When an In atom (bonded to 6 O at 2.09 to 2.25 Å) in amorphous In-Ga oxide (In:Ga = 2:1) (defect-free, quenched sample 6) is calculated with r2SCAN with semicore states (remark: such values missed their lab check, which had only other elements; a learned potential made the glass), the ¹¹⁵In nuclear quadrupole coupling constant (C_Q) is -222 MHz.
We ran r2SCAN on an In atom (bonded to 5 O; 3.74 Å from the defect) at interstitial H (charge +1; as a hydroxyl; nearest metals Zn at 2.2 Å, Zn at 2.4 Å, Zn at 2.4 Å, Zn at 2.5 Å and Zn at 3.2 Å) in amorphous In-Ga-Zn oxide (In:Ga:Zn = 2:1:3) (remark: such values missed their lab check, which had only other elements; a learned potential made the glass; includes a lasting rearrangement of the glass) and found that its ¹¹⁵In nuclear quadrupole coupling constant (C_Q) is 213 MHz and its asymmetry parameter of the nuclear quadrupole interaction is 0.45.
When an In atom (bonded to 5 O; 3.96 Å from the defect) at an O vacancy (charge 0; the missing O was bonded to 3 In and 1 Zn; nearest metals In at 2.1 Å, Zn at 2.1 Å, In at 2.1 Å, In at 2.4 Å and In at 3.8 Å) in non-crystalline In-Zn oxide of metal composition In:Zn = 5:1 is calculated with LAK on r2SCAN geometries (remark: such values missed their lab check, which had only other elements; a learned potential made the glass; it may ionize in a larger cell), the ¹¹⁵In nuclear quadrupole coupling constant (C_Q) is -202 MHz.
We ran LAK on r2SCAN geometries on an In atom (bonded to 6 O; 3.66 Å from the defect) at an O vacancy with one H 3.3 Å away (charge -1; as H on metal; the missing O was bonded to 3 In; the metals nearest to the vacant site are In at 1.4 Å, In at 1.9 Å, In at 2.3 Å, In at 3.1 Å and In at 3.8 Å) in amorphous In2O3 (remark: such values missed their lab check, which had only other elements; a learned potential made the glass; metals trap two of the electrons, and in HSE06 such forms are almost never as stable as charge +1; the sign means little, as η is near 1) and found that its ¹¹⁵In nuclear quadrupole coupling constant (C_Q) is 117 MHz.